Simulation summary

crystal; case; theory; remark; result
the aqueous equilibrium [Ir(H2O)6]³⁺ ⇌ [Ir(OH)(H2O)5]²⁺ + H⁺; -; ωB97M-V/SMD//B3LYP-D4 with 12 explicit outer waters plus a DLPNO-CCSD(T) correction found without them; "the same calculation in ωB97M-V/SMD missed its lab check; the method's mean absolute error on like measurements is 1.9 log units"; acidity constant pK_a at 25 °C 1.9
the aqueous equilibrium [MnF3(H2O)3]⁻ ⇌ [MnF3(OH)]²⁻ + 2 H2O + H⁺; -; PBE0-D3(BJ)/SMD//B3LYP-D4 with no outer waters and a literature proton hydration energy; "the same calculation in ωB97M-V/SMD missed its lab check; the method's mean absolute error on like measurements is 4.1 log units"; acidity constant pK_a at 25 °C 11.8
H⁺ release from aqueous [Ti(OH)2(H2O)4]⁺ to form dissolved [Ti(OH)3(H2O)3]; -; ωB97M-V/SMD//B3LYP-D4 with 12 explicit outer waters; "this method missed its lab check; the method's mean absolute error on like measurements is 1.6 log units"; "acidity constant pK_a at 25 °C 8.7; standard reaction Gibbs energy at 25 °C 49.7 kJ mol⁻¹"
loss of H⁺ from [CoCl(H2O)5]²⁺ to form [CoCl(OH)(H2O)4]⁺ in aqueous solution; -; r²SCAN-D4/SMD//B3LYP-D4 with no outer waters and a literature proton hydration energy; "the same calculation in ωB97M-V/SMD missed its lab check; the method's mean absolute error on like measurements is 4.0 log units; a closed shell was kept, though an open one is lower; a species may have a lower form"; acidity constant pK_a at 25 °C -2.9
formation of the [SnF3(OH)2(H2O)]⁻ anion by H⁺ release from aqueous [SnF3(OH)(H2O)2]; -; ωB97M-V/SMD//B3LYP-D4 with 12 explicit outer waters plus a DLPNO-CCSD(T) correction found without them; "the same calculation in ωB97M-V/SMD missed its lab check; the method's mean absolute error on like measurements is 1.9 log units"; acidity constant pK_a at 25 °C 4.3
H⁺ release from aqueous [Mn(OH)(H2O)5]⁺ to form dissolved [Mn(OH)2(H2O)4]; -; PBE0-D3(BJ)/SMD//B3LYP-D4 with 12 explicit outer waters; "the same calculation in ωB97M-V/SMD missed its lab check; the method's mean absolute error on like measurements is 2.2 log units"; acidity constant pK_a at 25 °C 9.8
the aqueous equilibrium [Ga(C2H8N2)(H2O)4]³⁺ ⇌ [Ga(C2H8N2)(OH)(H2O)3]²⁺ + H⁺; ligand, in any protonation state: ethylenediamine; r²SCAN-D4/SMD//B3LYP-D4 with no outer waters and a literature proton hydration energy; "the same calculation in ωB97M-V/SMD missed its lab check; the method's mean absolute error on like measurements is 4.0 log units"; acidity constant pK_a at 25 °C -1.9
dissociation of aqueous C6H6N3⁺ into H⁺ and C6H5N3; ligand, in any protonation state: benzotriazole; ωB97M-V/SMD//B3LYP-D4 with 12 explicit outer waters; the method's mean absolute error on like measurements is 1.1 log units; "acidity constant pK_a at 25 °C 0.1; standard reaction Gibbs energy at 25 °C 0.4 kJ mol⁻¹"